DFT results

At the PET-OMat-S (machine-learned potential) level, a (11-20)-oriented GeSi<sub>3</sub> surface in P3m1 (3.9 Å slab, dangling bonds saturated with H) shows an excess energy per unit surface area vs. the bulk and free H<sub>2</sub> molecules of 0.119 J/m2. According to optB86b-vdW, the (100) surface of Si3GeSn2 in Imm2 (8.2 Å film, hydrogen-capped) (remark: doubtful: it includes the strain energy of another functional's geometry) has an excess energy per unit surface area vs. the bulk and free H<sub>2</sub> molecules of 0.336 J/m2.